Computed values

HSE predicts that missing O atom near the interface of a Si$_4$O$_5$N$_2$ film on Si(001) (a-Si$_4$O$_5$N$_2$ side, 1.3 Å from interface 2, site with 2 Si nearest neighbors) (remark: one site in one model; this method missed its lab check) has an isotropic part of the 29Si hyperfine tensor at the atom with the largest spin, charge state +1 of -780.3 MHz.
HSE predicts that a near-interface V_Si in the Si(001)/SiO$_2$ system, interface model 3 (2.0 Å on the Si side of interface 2, site bonded to 4 Si atoms) (remark: one site in one model; this method missed its lab check) has an isotropic part of the 29Si hyperfine tensor at the atom with the largest spin, charge state +1 of -246.9 MHz.
HSE gives Si on C's site near the interface of SiO2 on the polar faces of 4H-SiC (3.8 Å into the 4H-SiC from interface 1, the Si face, (0001), of 4H-SiC against SiO2, at a site bonded to 4 Si) (remark: one site in one model; this method missed its lab check) an isotropic part of the 29Si hyperfine tensor at the atom with the largest spin, charge state +1 of -5.0 MHz.